Simulation summary

PBE+D3 predicts that the (112̄0) surface of Pb₂Mg [P6̄m2] (film thickness 3.5 Å) (remark: doubtful: it includes the strain energy of another functional's geometry) has a surface energy per unit area of 0.57 J/m².
PET-OMat-S (machine-learned potential) gives the (010) surface of Ta₂O₅ [Cmmm] (film thickness 19.5 Å) a surface energy per unit area of 0.62 J/m².